First-principles data

formula & space group & method & remark & result \\
\hline
Cs5Br4F & I4 & r2SCAN+rVV10 & - & formation energy relative to the convex hull 69 meV/atom; atomization energy per atom 3.23 eV atom⁻¹; crystallographic density D_x 3.91 g/cm3 \\
HfCrAgS4 & Cm, monoclinic & r2SCAN & - & band center ε_3p − E_VBM of occupied S states -3.05 eV \\
CuPd5 & C2/m, monoclinic & r2SCAN & - & elastic constant C44 45.8 GPa; elastic constant C55 51.8 GPa; elastic constant C66 62.7 GPa; elastic constant C15 22.6 GPa; elastic constant C25 -24.6 GPa; elastic constant C35 3.1 GPa \\
Tl4PbI6 & Pbam & r2SCAN+rVV10 & - & per-atom electron population of the occupied I(5p) states 5.2; band center ε_5p − E_VBM of occupied I states -1.50 eV \\
CrAgCs2S4 & Fddd, orthorhombic & r2SCAN+rVV10 & - & saturation magnetic polarisation J_s 0.050 T; spin polarization ratio at the Fermi level 100 % \\
NiMnP6 & C2/m, monoclinic & r2SCAN & - & magnetic moment 0.1 μB per atom \\
Cs4US8C8N8 & P4/n, tetragonal & r2SCAN+rVV10 & - & E_f -0.4 eV atom⁻¹ \\
ZrNa2GeSe4 & P2/m, monoclinic & r2SCAN + SOC & - & valence-band spin splitting 0.00 meV; spin-splitting coefficient α_VB 0.00 eV Å; spin splitting Δ_CB 0.00 meV; SOC-induced spin-splitting parameter α (conduction band) 0.00 eV Å \\
NpAgTlS3 & Cmcm, orthorhombic & r2SCAN shifted to the HSE06 gap & - & a-axis refractive index at 589 nm 3.10; refractive index along the b axis at 589 nm 2.86; refractive index n in the crystallographic c direction at λ = 589 nm 3.24 \\
AlZnCu2Se4 & I-42m, tetragonal & r2SCAN & - & real relative permittivity (n² − k²) at 633 nm 3.8; imaginary part of the relative permittivity at 633 nm 1.2 \\
V2NbSe4 & C2/m, monoclinic & r2SCAN & - & calculated bandgap energy 0.2 eV \\
Ca2Ni3GaGe4 & P-4m2 & r2SCAN & - & Bader volume averaged over Ca sites 13.1 Å³; Bader volume averaged over Ni sites 15.5 Å³; Bader volume averaged over Ga sites 16.4 Å³; Bader volume averaged over Ge sites 19.5 Å³ \\
Pt3Rh3Cr2 & Pmmm, orthorhombic & r2SCAN & - & Cr-3d N(E_F) per eV per Cr atom 1.07; Rh-4d N(E_F) per eV per Rh atom 1.19; Pt-5d N(E_F) per eV per Pt atom 0.71 \\
AlNi2YSr2O7 & Ima2, orthorhombic & r2SCAN+U shifted to the HSE06 gap & - & refractive index extrapolated to infinite wavelength 1.91; electronic dielectric constant 3.65; refractive index at 589 nm 1.95; double refraction at long wavelengths 0.047; birefringence Δn at 589 nm 0.057; Abbe's number 30 \\
CuIr4Y2Si3 & P-4m2, tetragonal & r2SCAN & - & nearest-neighbour Ir–Si distance 2.34 angstrom; nearest-neighbour Ir–Cu distance 2.44 angstrom; nearest-neighbour Y–Ir distance 3.09 angstrom \\
IrNi2Hf2 & P4/mbm, tetragonal & r2SCAN & - & calculated bandgap energy 0.0 eV \\
PdMg3La4 & P4/mmm, tetragonal & r2SCAN & - & mean Bader effective charge Q_B of La 0.84 e; mean Bader effective charge Q_B of Mg -0.55 e; mean Bader effective charge Q_B of Pd -1.69 e \\
Th2AuSi3 & P-6m2 & r2SCAN & - & interband part of Im ε(ω) at a photon energy of 3 eV 16; interband part of Im ε(ω) at a photon energy of 5 eV 10 \\
RbSbTe2 & R-3m, rhombohedral & r2SCAN + SOC & - & bandgap (r2SCAN, SOC included) 0.81 eV \\
FeOCl-type zirconium nitride chloride & - & r2SCAN+rVV10 & - & density-of-states mass m_d* for holes 1.5 m_0; N_v at 300 K 4.8e+19 cm^-3; splitting of the top two valence bands 0.94 eV \\
C10H8CoN2O6V2 & P-1, triclinic & r2SCAN+rVV10 & - & calculated E_g^dir 1.50 eV \\
Ga6Au3La2 & P-62m, hexagonal & r2SCAN & - & Fermi-level DOS including spin-orbit effects 0.48 per eV per atom \\
MnZrC & P-62m, hexagonal & r2SCAN + SOC & - & magnetocrystalline anisotropy K -0.43 MJ/m³; anisotropy energy E_ani -0.099 meV per magnetic atom; spin magnetisation 0.82 T \\
AgTmP2Se6 & P-31c, trigonal & HSE06 & 4f levels left out & calculated bandgap energy 2.5 eV \\
dititanium carbide & Pnma, orthorhombic & r2SCAN & metallic, and in good metals electrons carry most of the heat & bulk/shear modulus ratio 1.79; longitudinal wave velocity 8.06 km s⁻¹; shear-wave speed c_s 4.56 km s⁻¹; Debye sound velocity v_D 5.07 km s⁻¹; Debye characteristic temperature 638 K; κ_min 1.7 W/m·K \\
Al2Pd & Fm-3m, cubic & r2SCAN & - & calculated bandgap energy 0.0 eV \\
iron tellurate & P42/mnm, tetragonal & r2SCAN+U & - & m_n* parallel to the (001) plane 2.9 m_0; electron effective mass along [001] 5.8 m_0 \\
ordered Ba0.5Sr0.5RhGe & P4mm, tetragonal & r2SCAN+rVV10 & - & cell volume per atom 27 A^3/atom \\
FeNaCsO3 & Cmcm, orthorhombic & r2SCAN+U & - & per-atom electron population of the occupied Cs(5p) states 5.9; band center ε_5p − E_VBM of occupied Cs states -7.32 eV; per-atom electron population of the occupied Fe(3d) states 5.7; band center ε_3d − E_VBM of occupied Fe states -5.11 eV; per-atom electron population of the occupied O(2p) states 5.1; band center ε_2p − E_VBM of occupied O states -2.48 eV \\
ZnNi2Co & Pmmm, orthorhombic & r2SCAN & - & E_f -0.1 eV atom⁻¹ \\
CuIr4La2Ge3 & P-4m2, tetragonal & r2SCAN & metallic, and in good metals electrons carry most of the heat & bulk/shear modulus ratio 3.10; longitudinal wave velocity 4.39 km s⁻¹; shear-wave speed c_s 2.08 km s⁻¹; Debye sound velocity v_D 2.34 km s⁻¹; Debye characteristic temperature 264 K; κ_min 0.68 W/m·K \\
Ir5Ti & Cmmm, orthorhombic & r2SCAN & - & per-atom electron population of the occupied Ti(3d) states 2.8; DOS-weighted average of E − E_F over occupied Ti 3d states -2.70 eV; per-atom electron population of the occupied Ir(5d) states 7.9; DOS-weighted average of E − E_F over occupied Ir 5d states -3.54 eV \\